{"formula": "Zn-site-doped ZnO (P63mc, [Ge]/([Ge]+[Zn]) = 2.78%, N_Ge = 1.2×10²¹ cm⁻³)", "case": "neutral dopants in a periodic supercell, lattice constants fixed at the undoped r2SCAN values, 3m site symmetry, without SOC", "xc": "r2SCAN", "remark": "the same calculation in HSE06 missed its lab check; another form is close in energy, and other methods may prefer it", "Moss–Burstein shift from rigid-band filling of the pure host to the same electron concentration [eV]": 1.891, "optical effective mass for the same electron doping modeled by a rigid Fermi-level shift in the undoped host [m_0]": 0.566, "unscreened plasmon energy of the undoped host at matched electron density in the rigid-band approximation (RBA) [eV]": 2.39}